Computed values

gaseous Ru(CO)4(SMe2), name: tetracarbonyl(dimethyl sulfide)ruthenium by binary-encounter-Bethe (BEB) theory on Hartree-Fock orbitals with an ωB97M-V threshold (remark: not checked against measurements; Hartree-Fock's electronic state may differ from DFT's) → peak value of the total electron ionisation cross-section Q_ion 23.8 Å², electron impact energy at maximum σ_ion 86 eV
gaseous Se(CF3)2, name: bis(trifluoromethyl)selenium by binary-encounter-Bethe (BEB) theory on Hartree-Fock orbitals with an ωB97M-V threshold (remark: not checked against measurements) → peak value of the total electron ionisation cross-section Q_ion 11.2 Å², electron impact energy at maximum σ_ion 110 eV
gaseous TaCl3(NEtMe), name: trichloro(ethylmethylamido)tantalum by binary-encounter-Bethe (BEB) theory on Hartree-Fock orbitals with an ωB97M-V threshold (remark: not checked against measurements; Hartree-Fock's electronic state may differ from DFT's) → peak value of the total electron ionisation cross-section Q_ion 22.9 Å², electron impact energy at maximum σ_ion 74 eV
gaseous WO(OH), name: hydroxooxotungsten by binary-encounter-Bethe (BEB) theory on Hartree-Fock orbitals with an ωB97M-V threshold (remark: not checked against measurements; Hartree-Fock's electronic state may differ from DFT's) → peak value of the total electron ionisation cross-section Q_ion 7.73 Å², electron impact energy at maximum σ_ion 84 eV